the reaction Ru(EtCp)(dmpd)* → Ru(dmpd)* + (EtCp)* on Ru(0001) precovered with 7.5 CO per nm², 1.59 nm² cell, dmpd: 2,4-dimethylpentadienyl
functional: rev-vdW-DF2
remark: a lower path may have been missed; the saddle is mainly another motion than the bond's breaking
Ru-C distance in the transition state (breaking bond): 2.17 Å
magnitude of the transition state's imaginary frequency (rigid slab): 45 cm-1
net Bader charge on the adsorbate in the transition state: 0.43 e
zero-point correction to the forward barrier: -0.03 eV

InGaZnO4 (amorphous), reaction Zn-O + H2 → Zn-H + H-O of one molecule with one Zn-O bond, at one 1.99 Å bond picked for a low product, with the attacked Zn bonded to 4 O, and the leaving O to 1 Ga, 1 Zn and 1 In at angles of 100° and 116° to the bond, at the transition state
functional: r2SCAN+rVV10
remark: a learned potential made the glass; other bonds change too; reducing the cations instead may be far more favourable
imaginary wavenumber with the rest of the glass held still: 203 cm-1
distance from the attacked Zn to the leaving O: 2.49 Å
distance from the attacked Zn to the molecule's attacking H: 1.99 Å
distance from the molecule's attacking H to the transferred H: 0.76 Å
distance from the leaving O to the transferred H: 1.99 Å

MgZnO2 (Pmc2₁) with 3.12% In on the Mg site, 6.6×10²⁰ In atoms/cm³, atomically ordered alloy, neutral dopants on a regular lattice, r2SCAN cell of the dopant-free crystal, SOC off
functional: r²SCAN
remark: not checked against measurements
number of free electrons per dopant: 1

wurtzite GaN (P63mc), As on N's site next to Mn on Ga's site, charge -1, spin 5/2, about C3v symmetry, nucleus: Ga with 4 N at 1.90 to 1.99 Å, 2.84 Å from the atom with the most spin, mean of 3 alike
functional: DD-PBE0 on HSE06 geometries
remark: the isotropic part lacks core polarization
isotropic ⁶⁹Ga hyperfine coupling a: 1.84 MHz
axial ⁶⁹Ga hyperfine coupling b (A∥ = a + 2b): -0.53 MHz